DFT results

PET-OMAD-S (machine-learned potential) run on MgMoN2 in P63/mmc, under an applied pressure of 6 GPa finished: bulk modulus B = 281 GPa
DFT-r2SCAN run on CsRbPbZn2S4 in Cm finished: V/N = 27.2 A^3/atom
DFT-r2SCAN run on Y2AgSn in Fm-3m finished: bulk modulus B = 72 GPa
WC run on TiNbVW in F-43m, +1.5% biaxial strain parallel to (001), zero out-of-plane strain finished: computed energy band gap = 0.00 eV
DFT-HSE06 run on Cu2CdSiS2Se2 in C2 finished: computed energy band gap = 1.89 eV
DFT-r2SCAN run on CuAgB2Se4 in P-1 finished: formation energy per atom = -0.13 eV per atom
DFT-PBEsol run on Y4Au3Li in P4/mmm, -2.4% biaxial strain in the (001) plane finished: N(E) within ~0.2 eV of E_F = 0.708 states/eV per atom, elastic strain energy = 9.925 meV per atom, mean biaxial stress (tension positive) = -2.805 GPa
HISS+SOC run on SnSb2O6 in C2/c finished: V/N = 12.4 A^3/atom